InAs (F-43m) with Ge on 1.56% of the As sites (2.8×10²⁰ cm⁻³), periodic array of neutral dopants, at the undoped r2SCAN+rVV10 lattice, no spin-orbit coupling by TASK on r2SCAN geometries (remark: not checked against measurements) → Fermi level below the valence band edge (undoped host with as many holes in jellium) 0.119 eV
4H-silicon carbide [P6<sub>3</sub>mc, #186], Pb-for-Si substitution, 4H phase, 1×10²⁰ cm⁻³ neutral defects on Si h sites by PBEsol (partly with r2SCAN force constants) + T-matrix and Boltzmann transport (remark: the same calculation in r2SCAN missed its lab check; from a small supercell, whose images affect the defect strongly) → lattice thermal conductivity at 300 K (perpendicular to c) 136 W/(m K), lattice thermal conductivity at 300 K (along c) 119 W/(m K)
monolayer GaS supported by a polar CuInP<sub>2</sub>S<sub>6</sub> monolayer, √3×√3/1×1 supercell, twist angle 30°, polar layer strained to match, its polarization pointing toward GaS, which is on its Cu side by HSE06 on r2SCAN+rVV10 geometries (remark: not checked against measurements) → theoretical band gap 2.69 eV
the gas-phase dissociative ionization e⁻ + Si(vinyl)Cl2 → SiCl2⁺ + C2H3 + 2 e⁻ by B2GP-PLYP-D3(BJ)//ωB97X-D3(BJ) (remark: not checked against measurements) → thermochemical threshold energy at 0 K 11.93 eV
short-circuited VN(111)/Pca2_1-Hf<sub>0.5</sub>Zr<sub>0.5</sub>O<sub>2</sub>(001)/VN(111) heterostructure with each electrode terminated by its N plane, 8 cation planes thick, ordered alloy, rock-salt VN strained to fit the film, abrupt single-domain model, polarization counted from cubic fluorite, at the interface that the polarization points away from by r2SCAN+rVV10 (remark: not checked against measurements; an electrode reconstructed) → distance from the film's outermost cations to the electrode's first plane 3.74 Å, buckling of the electrode's first plane 1.81 Å, Bader charge of the nearer half of the electrode 2.16 e/nm², mean Bader charge of the film's outermost O -1.19 e, greatest height of the film's O beyond its outermost cations 1.72 Å
gas-phase reaction ZnMe(NMe2) → ZnHMe + MeN=CH2 by PBE0-D3(BJ) (remark: not checked against measurements) → activation enthalpy at 298 K (one step) 172.9 kJ/mol, activation entropy at 298 K and 1 bar (one step) 2 J/(mol K)
amorphous InGaZnO4 (cooled at 270 K/ps), O atom (bonded to 2 In and 1 Zn at 1.88 to 2.10 Å), defect-free, quenched sample 8 by LAK on r2SCAN geometries (remark: such values missed their lab check; a learned potential made the glass) → quadrupole coupling C_Q of ¹⁷O 3.91 MHz
potassium–silver neutral-atom pair in isolation, lowest state identified, atoms colliding head-on, vs. initial relative kinetic energy by scalar-relativistic r2SCAN (remark: not checked against measurements) → distance of closest approach (at 1 eV) 2.024 Å, distance of closest approach (at 3 eV) 1.860 Å, distance of closest approach (at 10 eV) 1.604 Å, distance of closest approach (at 30 eV) 1.343 Å, distance of closest approach (at 100 eV) 1.051 Å, distance of closest approach (at 300 eV) 0.813 Å
one Sr atom on free-standing pristine hexagonal bilayer SiO2 by RPBE on r2SCAN+rVV10 geometries (remark: not checked against measurements) → barrier to pass through the sheet from where it lands 2.05 eV
Ta(NMe2)5 adsorbed on hydroxylated monoclinic HfO2(-111), with 2.3 terminal OH and 2.3 bridging OH per nm², coverage 0.76 per nm², reacted: TaC10H31N5 (with H from the surface, on Hf and O) by HSE06-D3//r2SCAN+rVV10 (remark: not checked against measurements; other products may be lower) → reactive adsorption energy from the gas (negative if exothermic) -2.50 eV
vacuum-separated Hf<sub>0.5</sub>Zr<sub>0.5</sub>O<sub>2</sub> (110) slab containing 3 cation planes and constructed from the tetragonal structure (space group P42/nmc), indices defined for lattice constants 3.6, 3.6, 5.2 Å, hafnium and zirconium occupying alternate planes, nothing adsorbed by r2SCAN+rVV10 (remark: not checked against measurements) → energy of the crystal that it was cut from relative to the bulk monoclinic (P21/c) phase 94.9 meV per cation
gas-phase ion-pair formation e⁻ + AsH(vinyl) → AsH⁻ + C2H3⁺ + e⁻ by ωB97M-V//ωB97X-D3(BJ) (remark: not checked against measurements) → thermochemical threshold energy at 0 K 10.43 eV
zinc-blende Si<sub>0.5</sub>Ge<sub>0.5</sub>, H in an interstitial position, an ordered alloy, charge 0, spin 1/2, about C3v symmetry, nucleus: Ge with 4 Si at 2.40 to 2.42 Å, 4.0 Å from the atom with the most spin, mean of 3 alike by HSE06 (remark: this charge is never the stable one; probably depends on the cell's size; sensitive to the k-mesh) → net spin on the atom (in its Voronoi cell) 0.026 electrons, net s spin on the atom (in its PAW sphere) 0.001 electrons, net p spin on the atom (in its PAW sphere) 0.016 electrons, net d spin on the atom (in its PAW sphere) 0.001 electrons
surface reaction CH<sub>3</sub>CH_ads → CH<sub>2</sub>CH_ads + H_ads on single-crystal Mo(110) by r2SCAN+rVV10//rev-vdW-DF2 (remark: the same calculation in rev-vdW-DF2 missed its lab check) → activation barrier from the adsorbed reactant 0.21 eV
C at the (21-31) twin boundary in hcp Ru, 1.07 solute atoms per nm² by r²SCAN (remark: this method missed its lab check) → segregation energy from its most stable site in bulk Ru (negative if bound) (most stable site) -1.44 eV
scandium-doped wurtzite GaN (16.7% of cation sites), (0001) epitaxial film, +2% biaxial strain, alloy modeled by one Ga<sub>40</sub>Sc<sub>8</sub>N<sub>48</sub> SQS, polarization reversal of 48 formula units along the lowest path found without constraints by HSE06 on r2SCAN+rVV10 geometries → theoretical band gap (at the transition state) 3.05 eV